Relaxed structures from a DFT study of the reaction O-Mg(C5H5)* + O3 → O-Mg(C5H5O3)* (oxidant's insertion; following O-H* + MgCp2 → O-Mg(C5H5)* + CpH; the grafted Mg is bonded to one O and one OH of the surface) on α-cristobalite SiO2(101) with 4.9 single silanols per nm²

They can include metastable forms and reference structures, such as a clean host or a free molecule. Learned potentials proposed many of the starting structures, and made any amorphous part.

A slab (C5H20MgO64Si32), relaxed in r2SCAN+rVV10 with the first 40 atoms held:
122
Lattice="12.8567 0 0 -2.0524 12.6918 0 0 0 27.5" pbc="T T F"
H 7.08 2.814 6
H 3.353 5.987 6
H -0.375 9.16 6
H 8.755 12.333 6
H 1.73 0.184 6.474
H 10.859 3.357 6.474
H 7.132 6.53 6.474
H 3.405 9.703 6.474
O 5.86 1.102 7.332
O 2.133 4.275 7.332
O 11.262 7.448 7.332
O 7.535 10.621 7.332
Si 6.589 2.542 7.355
Si 2.862 5.715 7.355
Si -0.866 8.888 7.355
Si 8.264 12.061 7.355
Si 2.254 0.294 7.843
O 9.266 0.518 7.774
Si 11.383 3.467 7.843
O 5.539 3.691 7.774
Si 7.656 6.64 7.843
O 1.812 6.864 7.774
Si 3.929 9.813 7.843
O 10.942 10.037 7.774
O 0 2.816 7.898
O 9.129 5.989 7.898
O 5.402 9.162 7.898
O 1.675 12.335 7.898
Si 5.232 0.017 8.345
O 2.383 1.84 8.29
Si 1.505 3.19 8.345
O 11.512 5.013 8.29
Si 10.634 6.363 8.345
O 7.785 8.186 8.29
Si 6.907 9.536 8.345
O 4.058 11.358 8.29
O 7.806 2.577 8.414
O 4.078 5.75 8.414
O 0.351 8.923 8.414
O 9.48 12.096 8.414
Si 9.106 1.72 8.85
O 10.407 2.675 8.865
Si 5.376 4.889 8.855
O 6.678 5.847 8.864
Si 1.651 8.068 8.859
O 2.957 9.017 8.862
Si 10.78 11.238 8.854
O -0.777 12.196 8.863
O 5.277 0.674 9.81
O 1.524 3.825 9.829
O 10.646 7.002 9.826
O 6.905 10.172 9.831
O 5.182 4.3 10.348
O 8.919 1.144 10.351
O 1.46 7.53 10.371
O 10.582 10.664 10.35
Si 4.546 0.404 11.215
O 9.158 5.368 11.246
O 1.73 11.678 11.155
O 0.031 2.198 11.25
Si 0.851 3.596 11.274
Si 9.965 6.773 11.265
O 5.473 8.513 11.283
Si 6.249 9.931 11.281
O 3.53 1.62 11.513
O -0.137 4.828 11.606
O 8.962 7.995 11.597
O 5.227 11.141 11.628
Si 9.395 1.378 11.881
Si 5.632 4.498 11.892
Si 1.915 7.759 11.914
Si 11.076 10.882 11.88
O -0.313 10.279 12.119
O 10.852 0.758 12.162
O 9.501 2.943 12.246
O 7.114 3.912 12.15
O 3.378 7.125 12.169
O -1.676 12.455 12.239
O 5.73 6.065 12.261
O 2.044 9.315 12.316
O 5.711 0.452 12.351
Si 12.404 1.137 12.383
O 2.003 3.574 12.412
Si 8.655 4.314 12.379
O 11.12 6.78 12.397
Si 4.933 7.46 12.404
O 7.418 9.984 12.4
Si 1.225 10.728 12.4
Si 3.321 2.681 12.722
Si 8.743 9.118 12.746
Si 4.992 12.327 12.694
O 8.327 0.596 12.828
O 4.588 3.686 12.828
Si -0.396 5.946 12.752
O 0.852 6.967 12.848
O 10.015 10.109 12.835
O 8.887 4.981 13.847
O 1.537 11.493 13.755
O -0.217 1.797 13.854
O 5.172 8.101 13.879
H 3.211 0.89 14.048
O 3.025 1.845 14.087
H 0.688 1.739 14.191
H 9.794 4.944 14.181
O -0.744 5.223 14.17
H 6.088 8.12 14.188
O 8.385 8.406 14.167
O 4.64 11.664 14.182
H -0.322 4.378 14.359
H 8.797 7.558 14.363
H 5.366 11.254 14.667
Mg 2.845 11.006 15.038
H 3.121 8.092 15.841
C 3.023 9.061 16.306
H 0.818 9.321 16.495
H 5.147 9.67 16.597
C 1.813 9.706 16.66
C 4.096 9.906 16.691
C 2.134 10.955 17.247
C 3.548 11.079 17.27
H 1.429 11.678 17.632
H 4.105 11.906 17.686

A slab (C5H20MgO67Si32), relaxed in r2SCAN+rVV10 with the first 40 atoms held:
125
Lattice="12.8567 0 0 -2.0524 12.6918 0 0 0 27.5" pbc="T T F"
H 7.08 2.814 6
H 3.353 5.987 6
H -0.375 9.16 6
H 8.755 12.333 6
H 1.73 0.184 6.474
H 10.859 3.357 6.474
H 7.132 6.53 6.474
H 3.405 9.703 6.474
O 5.86 1.102 7.332
O 2.133 4.275 7.332
O 11.262 7.448 7.332
O 7.535 10.621 7.332
Si 6.589 2.542 7.355
Si 2.862 5.715 7.355
Si -0.866 8.888 7.355
Si 8.264 12.061 7.355
Si 2.254 0.294 7.843
O 9.266 0.518 7.774
Si 11.383 3.467 7.843
O 5.539 3.691 7.774
Si 7.656 6.64 7.843
O 1.812 6.864 7.774
Si 3.929 9.813 7.843
O 10.942 10.037 7.774
O 0 2.816 7.898
O 9.129 5.989 7.898
O 5.402 9.162 7.898
O 1.675 12.335 7.898
Si 5.232 0.017 8.345
O 2.383 1.84 8.29
Si 1.505 3.19 8.345
O 11.512 5.013 8.29
Si 10.634 6.363 8.345
O 7.785 8.186 8.29
Si 6.907 9.536 8.345
O 4.058 11.358 8.29
O 7.806 2.577 8.414
O 4.078 5.75 8.414
O 0.351 8.923 8.414
O 9.48 12.096 8.414
Si 9.105 1.72 8.85
O 10.407 2.675 8.865
Si 5.376 4.889 8.855
O 6.678 5.848 8.864
Si 1.651 8.068 8.859
O 2.957 9.018 8.862
Si 10.78 11.237 8.853
O -0.777 12.195 8.863
O 5.281 0.673 9.811
O 1.519 3.823 9.831
O 10.644 7.003 9.825
O 6.908 10.173 9.83
O 8.919 1.141 10.35
O 5.184 4.299 10.347
O 10.578 10.66 10.347
O 1.462 7.532 10.372
O 1.724 11.68 11.146
Si 4.545 0.404 11.214
O 9.161 5.367 11.248
O 0.028 2.203 11.26
Si 0.851 3.599 11.279
Si 9.965 6.775 11.265
O 5.474 8.511 11.276
Si 6.251 9.929 11.278
O 3.532 1.622 11.513
O -0.132 4.836 11.614
O 8.96 7.996 11.598
O 5.226 11.138 11.624
Si 9.397 1.375 11.879
Si 5.635 4.496 11.892
Si 1.918 7.764 11.913
Si 11.073 10.881 11.876
O -0.317 10.274 12.112
O 10.851 0.751 12.16
O 9.503 2.94 12.242
O 7.117 3.912 12.15
O 3.381 7.131 12.172
O -1.675 12.453 12.23
O 5.731 6.064 12.259
O 2.047 9.322 12.313
O 5.706 0.442 12.356
Si 12.403 1.133 12.386
O 2.007 3.576 12.414
Si 8.66 4.312 12.38
O 11.121 6.789 12.394
Si 4.937 7.46 12.401
O 7.415 9.983 12.401
Si 1.218 10.729 12.389
Si 3.323 2.681 12.724
Si 8.742 9.118 12.747
Si 4.993 12.324 12.688
O 8.326 0.594 12.825
O 4.592 3.684 12.827
Si -0.395 5.957 12.756
O 10.013 10.11 12.834
O 0.855 6.977 12.851
O 1.528 11.498 13.745
O 8.894 4.975 13.849
O -0.223 1.776 13.863
O 5.187 8.106 13.872
H 3.209 0.887 14.043
O 3.03 1.843 14.087
H 0.68 1.727 14.203
H 9.799 4.936 14.186
O -0.756 5.25 14.177
H 6.102 8.099 14.184
O 8.381 8.41 14.169
O 4.652 11.649 14.18
H -0.273 4.459 14.434
H 8.815 7.578 14.386
H 5.388 11.221 14.634
Mg 2.852 10.985 14.994
H 2.89 8.014 15.655
C 2.87 8.968 16.159
H 0.691 9.375 16.403
H 5.028 9.393 16.474
C 1.713 9.674 16.58
C 3.999 9.701 16.59
C 2.133 10.879 17.214
C 3.543 10.887 17.236
H 1.484 11.617 17.661
H 4.166 11.641 17.695
O 3.021 6.96 18.463
O 2.925 8.107 19.016
O 1.785 8.667 18.975

A slab (C5H20MgO67Si32), relaxed in r2SCAN+rVV10 with the first 40 atoms held:
125
Lattice="12.8567 0 0 -2.0524 12.6918 0 0 0 27.5" pbc="T T F"
H 7.08 2.814 6
H 3.353 5.987 6
H -0.375 9.16 6
H 8.755 12.333 6
H 1.73 0.184 6.474
H 10.859 3.357 6.474
H 7.132 6.53 6.474
H 3.405 9.703 6.474
O 5.86 1.102 7.332
O 2.133 4.275 7.332
O 11.262 7.448 7.332
O 7.535 10.621 7.332
Si 6.589 2.542 7.355
Si 2.862 5.715 7.355
Si -0.866 8.888 7.355
Si 8.264 12.061 7.355
Si 2.254 0.294 7.843
O 9.266 0.518 7.774
Si 11.383 3.467 7.843
O 5.539 3.691 7.774
Si 7.656 6.64 7.843
O 1.812 6.864 7.774
Si 3.929 9.813 7.843
O 10.942 10.037 7.774
O 0 2.816 7.898
O 9.129 5.989 7.898
O 5.402 9.162 7.898
O 1.675 12.335 7.898
Si 5.232 0.017 8.345
O 2.383 1.84 8.29
Si 1.505 3.19 8.345
O 11.512 5.013 8.29
Si 10.634 6.363 8.345
O 7.785 8.186 8.29
Si 6.907 9.536 8.345
O 4.058 11.358 8.29
O 7.806 2.577 8.414
O 4.078 5.75 8.414
O 0.351 8.923 8.414
O 9.48 12.096 8.414
Si 9.106 1.72 8.849
O 10.407 2.675 8.865
Si 5.376 4.89 8.855
O 6.678 5.847 8.864
Si 1.651 8.068 8.858
O 2.957 9.018 8.862
Si 10.78 11.238 8.854
O -0.777 12.196 8.863
O 5.277 0.672 9.811
O 1.523 3.825 9.829
O 10.644 7.003 9.825
O 6.907 10.173 9.83
O 5.184 4.3 10.347
O 8.919 1.143 10.35
O 1.459 7.531 10.371
O 10.584 10.663 10.35
Si 4.546 0.404 11.217
O 9.159 5.369 11.249
O 1.728 11.678 11.158
O 0.033 2.198 11.253
Si 0.852 3.597 11.275
Si 9.965 6.775 11.266
O 5.474 8.513 11.281
Si 6.25 9.932 11.28
O 3.531 1.621 11.515
O -0.136 4.83 11.608
O 8.963 7.997 11.599
O 5.226 11.142 11.625
Si 9.398 1.378 11.878
Si 5.635 4.498 11.892
Si 1.916 7.757 11.912
Si 11.076 10.882 11.881
O 7.117 3.911 12.149
O -0.313 10.277 12.122
O 10.854 0.755 12.159
O 9.505 2.943 12.242
O 3.38 7.124 12.164
O -1.673 12.455 12.238
O 5.733 6.065 12.26
O 2.047 9.313 12.318
O 5.71 0.45 12.353
Si 12.405 1.136 12.384
O 2.006 3.576 12.413
Si 8.659 4.314 12.38
O 11.123 6.785 12.395
Si 4.934 7.459 12.4
O 7.417 9.986 12.399
Si 1.224 10.725 12.401
Si 3.323 2.683 12.724
Si 8.742 9.121 12.748
Si 4.995 12.329 12.69
O 8.329 0.597 12.826
O 4.591 3.686 12.827
Si -0.395 5.949 12.753
O 0.855 6.967 12.85
O 10.015 10.111 12.836
O 8.889 4.975 13.849
O 1.541 11.484 13.759
O -0.22 1.792 13.856
O 5.168 8.102 13.875
H 3.216 0.894 14.052
O 3.028 1.849 14.09
H 0.682 1.735 14.198
H 9.795 4.939 14.186
O -0.749 5.23 14.171
H 6.08 8.108 14.196
O 8.379 8.414 14.17
O 4.651 11.66 14.18
H -0.31 4.4 14.381
H 8.809 7.582 14.39
H 5.388 11.269 14.665
Mg 2.864 10.975 15.013
H 3.085 8.025 15.755
C 3.013 8.984 16.245
H 0.818 9.286 16.479
H 5.161 9.544 16.508
C 1.823 9.651 16.625
C 4.118 9.805 16.623
C 2.185 10.866 17.248
C 3.608 10.963 17.242
H 1.506 11.592 17.671
H 4.188 11.759 17.686
O 3.298 7.836 18.609
O 3.627 8.751 19.426
O 4.875 8.987 19.553

A slab (C5H20MgO67Si32), relaxed in r2SCAN+rVV10 with the first 40 atoms held:
125
Lattice="12.8567 0 0 -2.0524 12.6918 0 0 0 27.5" pbc="T T F"
H 7.08 2.814 6
H 3.353 5.987 6
H -0.375 9.16 6
H 8.755 12.333 6
H 1.73 0.184 6.474
H 10.859 3.357 6.474
H 7.132 6.53 6.474
H 3.405 9.703 6.474
O 5.86 1.102 7.332
O 2.133 4.275 7.332
O 11.262 7.448 7.332
O 7.535 10.621 7.332
Si 6.589 2.542 7.355
Si 2.862 5.715 7.355
Si -0.866 8.888 7.355
Si 8.264 12.061 7.355
Si 2.254 0.294 7.843
O 9.266 0.518 7.774
Si 11.383 3.467 7.843
O 5.539 3.691 7.774
Si 7.656 6.64 7.843
O 1.812 6.864 7.774
Si 3.929 9.813 7.843
O 10.942 10.037 7.774
O 0 2.816 7.898
O 9.129 5.989 7.898
O 5.402 9.162 7.898
O 1.675 12.335 7.898
Si 5.232 0.017 8.345
O 2.383 1.84 8.29
Si 1.505 3.19 8.345
O 11.512 5.013 8.29
Si 10.634 6.363 8.345
O 7.785 8.186 8.29
Si 6.907 9.536 8.345
O 4.058 11.358 8.29
O 7.806 2.577 8.414
O 4.078 5.75 8.414
O 0.351 8.923 8.414
O 9.48 12.096 8.414
Si 9.106 1.72 8.85
O 10.407 2.675 8.865
Si 5.376 4.889 8.855
O 6.678 5.847 8.864
Si 1.651 8.068 8.858
O 2.957 9.018 8.862
Si 10.78 11.237 8.853
O -0.777 12.195 8.863
O 5.279 0.672 9.811
O 1.521 3.824 9.83
O 10.645 7.003 9.825
O 6.907 10.172 9.831
O 5.184 4.301 10.348
O 10.58 10.662 10.348
O 8.919 1.143 10.35
O 1.46 7.53 10.371
Si 4.546 0.404 11.215
O 9.16 5.367 11.246
O 1.726 11.679 11.15
O 0.031 2.199 11.256
Si 0.852 3.597 11.277
Si 9.965 6.774 11.265
O 5.474 8.511 11.28
Si 6.251 9.929 11.28
O 3.532 1.621 11.514
O -0.134 4.831 11.611
O 8.961 7.995 11.597
O 5.227 11.139 11.627
Si 9.398 1.377 11.879
Si 5.635 4.498 11.893
Si 1.916 7.76 11.912
Si 11.074 10.881 11.878
O -0.315 10.274 12.114
O 10.852 0.754 12.16
O 9.504 2.942 12.243
O 7.117 3.912 12.15
O 3.379 7.126 12.166
O -1.675 12.453 12.234
O 5.731 6.065 12.263
O 2.046 9.317 12.313
O 5.708 0.445 12.355
Si 12.404 1.134 12.385
O 2.006 3.576 12.413
Si 8.659 4.314 12.379
O 11.121 6.785 12.395
Si 4.934 7.459 12.402
O 7.417 9.982 12.401
Si 1.221 10.727 12.393
Si 3.322 2.682 12.724
Si 8.743 9.117 12.747
Si 4.994 12.326 12.69
O 8.327 0.596 12.826
O 4.591 3.684 12.827
Si -0.396 5.952 12.754
O 10.014 10.109 12.834
O 0.854 6.972 12.85
O 1.531 11.493 13.749
O 8.893 4.979 13.847
O -0.221 1.785 13.859
O 5.173 8.105 13.875
H 3.208 0.889 14.045
O 3.027 1.845 14.087
H 0.683 1.733 14.2
H 9.799 4.94 14.183
O -0.752 5.237 14.173
H 6.085 8.099 14.196
O 8.386 8.405 14.168
O 4.651 11.656 14.182
H -0.299 4.418 14.396
H 8.807 7.564 14.373
H 5.382 11.227 14.642
Mg 2.853 10.997 15.008
H 2.972 8.039 15.708
C 2.923 8.995 16.208
H 0.726 9.358 16.422
H 5.066 9.484 16.523
C 1.74 9.682 16.605
C 4.028 9.768 16.621
C 2.122 10.901 17.224
C 3.535 10.944 17.254
H 1.453 11.632 17.651
H 4.134 11.72 17.709
O 2.743 6.612 18.134
O 1.712 7.196 18.61
O 1.82 8.44 18.852

A slab (C5H20MgO67Si32), relaxed in r2SCAN+rVV10 with the first 40 atoms held:
125
Lattice="12.8567 0 0 -2.0524 12.6918 0 0 0 27.5" pbc="T T F"
H 7.08 2.814 6
H 3.353 5.987 6
H -0.375 9.16 6
H 8.755 12.333 6
H 1.73 0.184 6.474
H 10.859 3.357 6.474
H 7.132 6.53 6.474
H 3.405 9.703 6.474
O 5.86 1.102 7.332
O 2.133 4.275 7.332
O 11.262 7.448 7.332
O 7.535 10.621 7.332
Si 6.589 2.542 7.355
Si 2.862 5.715 7.355
Si -0.866 8.888 7.355
Si 8.264 12.061 7.355
Si 2.254 0.294 7.843
O 9.266 0.518 7.774
Si 11.383 3.467 7.843
O 5.539 3.691 7.774
Si 7.656 6.64 7.843
O 1.812 6.864 7.774
Si 3.929 9.813 7.843
O 10.942 10.037 7.774
O 0 2.816 7.898
O 9.129 5.989 7.898
O 5.402 9.162 7.898
O 1.675 12.335 7.898
Si 5.232 0.017 8.345
O 2.383 1.84 8.29
Si 1.505 3.19 8.345
O 11.512 5.013 8.29
Si 10.634 6.363 8.345
O 7.785 8.186 8.29
Si 6.907 9.536 8.345
O 4.058 11.358 8.29
O 7.806 2.577 8.414
O 4.078 5.75 8.414
O 0.351 8.923 8.414
O 9.48 12.096 8.414
Si 1.639 8.064 8.835
Si 9.106 1.719 8.851
O 10.408 2.673 8.866
Si 5.377 4.898 8.866
O 6.685 5.843 8.861
O 2.952 9.009 8.87
Si 10.786 11.238 8.852
O -0.776 12.202 8.86
O 5.264 0.632 9.838
O 1.547 3.833 9.823
O 10.628 6.987 9.835
O 6.973 10.145 9.838
O 8.921 1.13 10.348
O 1.305 7.465 10.294
O 5.183 4.401 10.395
O 10.656 10.656 10.352
O 0.106 2.119 11.183
O 5.528 8.422 11.2
O 1.758 11.624 11.226
Si 4.602 0.341 11.278
Si 0.875 3.541 11.253
O 9.238 5.327 11.321
Si 10.007 6.753 11.306
Si 6.306 9.835 11.27
O 3.611 1.558 11.645
O -0.171 4.715 11.608
O 5.252 11.041 11.57
O 9.008 7.96 11.683
O 3.381 6.927 11.773
Si 1.915 7.58 11.774
Si 9.417 1.331 11.876
Si 5.635 4.582 11.948
Si -1.719 10.861 11.887
O 10.898 0.741 12.112
O 7.11 3.966 12.152
O 2.118 9.135 12.209
O -0.259 10.23 12.183
Si 12.45 1.104 12.344
O 9.457 2.883 12.285
Si 4.806 7.481 12.328
O -1.606 12.432 12.258
O 5.785 0.326 12.398
O 2.023 3.537 12.393
Si 8.662 4.288 12.43
O 11.211 6.758 12.391
O 7.42 9.873 12.444
Si 1.311 10.574 12.403
O 5.692 6.12 12.46
Si -0.364 5.849 12.747
Si 5.075 12.19 12.686
O 8.401 0.47 12.818
Si 3.357 2.701 12.765
O 0.941 6.81 12.811
Si 8.808 9.097 12.832
O 10.048 10.134 12.817
O 4.605 3.716 12.853
O 4.62 8.339 13.672
O -0.194 1.823 13.796
O 1.887 11.046 13.803
O 8.825 4.89 13.923
H 0.709 1.784 14.142
Mg 3.367 9.789 14.143
O 4.848 11.371 14.129
O 3.009 1.988 14.191
H 9.705 5.138 14.228
O -0.664 5.152 14.185
H -0.448 4.216 14.27
O 8.75 8.512 14.322
H 3.47 1.166 14.389
H 5.685 11.083 14.516
H 7.952 8.064 14.668
H 5.689 7.838 14.751
H 0.254 8.248 15.181
H 2.438 6.733 15.428
O 6.424 7.608 15.411
O 6.252 6.051 15.506
O 5.073 5.703 15.567
C 1.194 8.531 15.629
C 2.312 7.754 15.754
C 1.491 9.824 16.187
H 0.801 10.649 16.261
C 3.357 8.558 16.408
C 2.856 9.828 16.628
H 4.34 8.194 16.67
H 3.355 10.644 17.128

A slab (C5H20MgO67Si32), relaxed in r2SCAN+rVV10 with the first 40 atoms held:
125
Lattice="12.8567 0 0 -2.0524 12.6918 0 0 0 27.5" pbc="T T F"
H 7.08 2.814 6
H 3.353 5.987 6
H -0.375 9.16 6
H 8.755 12.333 6
H 1.73 0.184 6.474
H 10.859 3.357 6.474
H 7.132 6.53 6.474
H 3.405 9.703 6.474
O 5.86 1.102 7.332
O 2.133 4.275 7.332
O 11.262 7.448 7.332
O 7.535 10.621 7.332
Si 6.589 2.542 7.355
Si 2.862 5.715 7.355
Si -0.866 8.888 7.355
Si 8.264 12.061 7.355
Si 2.254 0.294 7.843
O 9.266 0.518 7.774
Si 11.383 3.467 7.843
O 5.539 3.691 7.774
Si 7.656 6.64 7.843
O 1.812 6.864 7.774
Si 3.929 9.813 7.843
O 10.942 10.037 7.774
O 0 2.816 7.898
O 9.129 5.989 7.898
O 5.402 9.162 7.898
O 1.675 12.335 7.898
Si 5.232 0.017 8.345
O 2.383 1.84 8.29
Si 1.505 3.19 8.345
O 11.512 5.013 8.29
Si 10.634 6.363 8.345
O 7.785 8.186 8.29
Si 6.907 9.536 8.345
O 4.058 11.358 8.29
O 7.806 2.577 8.414
O 4.078 5.75 8.414
O 0.351 8.923 8.414
O 9.48 12.096 8.414
Si 9.105 1.72 8.846
O 10.409 2.672 8.866
Si 5.38 4.896 8.851
O 6.682 5.849 8.863
Si 1.65 8.068 8.858
O 2.956 9.017 8.86
Si 10.778 11.234 8.853
O -0.78 12.197 8.862
O 5.313 0.634 9.833
O 10.645 7.008 9.822
O 6.912 10.192 9.819
O 1.499 3.78 9.856
O 8.895 1.136 10.338
O 10.565 10.643 10.338
O 5.198 4.339 10.355
O 1.458 7.513 10.361
Si 4.531 0.387 11.214
O 9.225 5.324 11.242
O 5.48 8.501 11.224
O 1.689 11.684 11.169
O -0.002 2.19 11.339
Si 0.839 3.575 11.314
Si 9.979 6.759 11.266
Si 6.246 9.923 11.257
O 3.571 1.662 11.463
O 8.941 7.949 11.608
O 5.197 11.115 11.603
O -0.116 4.824 11.662
Si 9.36 1.337 11.871
Si 5.679 4.546 11.889
Si 1.932 7.769 11.895
Si 11.065 10.832 11.869
O 10.804 0.667 12.129
O 7.149 3.936 12.125
O 3.396 7.123 12.128
O -0.327 10.225 12.084
O -1.708 12.407 12.237
O 9.508 2.893 12.259
O 5.763 6.103 12.301
O 2.056 9.324 12.27
O 5.638 0.404 12.441
Si 12.348 1.069 12.389
O 2.003 3.517 12.45
Si 8.7 4.289 12.38
O 11.141 6.793 12.387
Si 4.939 7.49 12.383
O 7.408 9.966 12.378
Si 1.197 10.706 12.419
Si 3.385 2.717 12.674
Si 8.72 9.087 12.746
Si 4.971 12.256 12.714
O 8.267 0.579 12.801
O 4.621 3.73 12.804
Si -0.375 5.981 12.774
O 0.888 6.977 12.85
O 10.003 10.064 12.825
O 8.927 4.956 13.844
O 5.148 8.222 13.823
O 1.421 11.463 13.776
O -0.246 1.716 13.868
O 3.315 1.822 14.061
H 9.821 4.915 14.208
O -0.745 5.327 14.217
H 6.029 8.153 14.217
O 8.34 8.405 14.171
O 4.601 11.61 14.173
H 2.418 1.573 14.317
H 4.71 10.66 14.306
H 8.802 7.606 14.443
Mg 4.648 0.032 14.558
H 12.237 1.256 14.624
H -0.099 4.771 14.658
H 6.974 3.755 15.203
H 7.448 1.222 15.453
C 6.305 3.028 15.643
H 4.26 3.862 15.644
C 6.528 1.706 15.771
C 5.394 0.953 16.34
C 5.01 3.392 16.291
H 3.432 1.924 16.839
C 4.517 2.048 16.924
H 5.671 0.188 17.071
O 5.241 4.258 17.426
O 4.837 2.241 18.306
O 4.481 3.626 18.486

A slab (C5H20MgO67Si32), relaxed in r2SCAN+rVV10 with the first 40 atoms held:
125
Lattice="12.8567 0 0 -2.0524 12.6918 0 0 0 27.5" pbc="T T F"
H 7.08 2.814 6
H 3.353 5.987 6
H -0.375 9.16 6
H 8.755 12.333 6
H 1.73 0.184 6.474
H 10.859 3.357 6.474
H 7.132 6.53 6.474
H 3.405 9.703 6.474
O 5.86 1.102 7.332
O 2.133 4.275 7.332
O 11.262 7.448 7.332
O 7.535 10.621 7.332
Si 6.589 2.542 7.355
Si 2.862 5.715 7.355
Si -0.866 8.888 7.355
Si 8.264 12.061 7.355
Si 2.254 0.294 7.843
O 9.266 0.518 7.774
Si 11.383 3.467 7.843
O 5.539 3.691 7.774
Si 7.656 6.64 7.843
O 1.812 6.864 7.774
Si 3.929 9.813 7.843
O 10.942 10.037 7.774
O 0 2.816 7.898
O 9.129 5.989 7.898
O 5.402 9.162 7.898
O 1.675 12.335 7.898
Si 5.232 0.017 8.345
O 2.383 1.84 8.29
Si 1.505 3.19 8.345
O 11.512 5.013 8.29
Si 10.634 6.363 8.345
O 7.785 8.186 8.29
Si 6.907 9.536 8.345
O 4.058 11.358 8.29
O 7.806 2.577 8.414
O 4.078 5.75 8.414
O 0.351 8.923 8.414
O 9.48 12.096 8.414
Si 9.107 1.723 8.845
Si 5.374 4.894 8.849
O 10.408 2.677 8.864
O 6.682 5.841 8.866
Si 1.65 8.067 8.863
O 2.957 9.018 8.86
Si 10.781 11.236 8.859
O -0.778 12.198 8.861
O 5.305 0.636 9.832
O 1.52 3.805 9.837
O 10.642 6.971 9.841
O 6.908 10.183 9.823
O 8.91 1.156 10.342
O 5.135 4.327 10.342
O 1.463 7.529 10.373
O 10.596 10.664 10.357
Si 4.529 0.382 11.214
O 5.514 8.46 11.232
O 1.708 11.668 11.192
O -0.03 2.223 11.276
Si 0.827 3.598 11.274
O 9.201 5.344 11.333
Si 9.988 6.759 11.298
Si 6.25 9.898 11.262
O 3.55 1.639 11.472
O -0.121 4.857 11.593
O 8.977 7.981 11.607
O 5.174 11.07 11.61
Si 9.369 1.354 11.878
Si 5.637 4.5 11.869
Si 1.93 7.766 11.915
Si 11.075 10.879 11.897
O 7.101 3.849 12.03
O 10.824 0.725 12.147
O 3.4 7.128 12.139
O -0.322 10.275 12.16
O -1.694 12.458 12.244
O 9.46 2.902 12.32
O 5.748 6.049 12.3
O 2.041 9.315 12.319
O 5.658 0.413 12.426
Si 12.372 1.125 12.389
O 1.985 3.536 12.413
Si 8.615 4.284 12.408
O 11.145 6.783 12.428
Si 4.952 7.456 12.389
O 7.409 9.968 12.384
Si 1.219 10.72 12.469
Si 3.336 2.704 12.673
Si 8.736 9.109 12.749
Si 4.977 12.234 12.698
O 8.285 0.539 12.77
O 4.608 3.678 12.819
Si -0.364 5.948 12.771
O 9.997 10.112 12.837
O 0.89 6.955 12.857
O 5.186 8.172 13.833
O 1.5 11.497 13.809
O -0.14 1.696 13.874
O 8.731 4.969 13.871
O 3.206 1.818 14.057
H -0.414 2.589 14.112
H 2.297 1.537 14.247
H 6.954 2.175 14.19
O -0.57 5.135 14.165
H 6.089 8.147 14.179
O 8.369 8.39 14.163
O 4.614 11.646 14.18
H 8.759 7.529 14.349
H 4.742 10.708 14.367
Mg 4.694 0.163 14.499
H 8.203 4.514 14.57
H 11.43 5.222 14.595
H 8.805 0.931 15.233
C 6.917 2.16 15.282
O 7.098 3.573 15.61
C 5.708 1.482 15.917
C 8.178 1.488 15.933
H 4.926 2.204 16.175
O 9.007 2.619 16.29
O 8.05 3.558 16.744
C 7.623 0.709 17.072
C 6.282 0.772 17.071
H 8.249 0.169 17.767
H 5.662 0.294 17.824
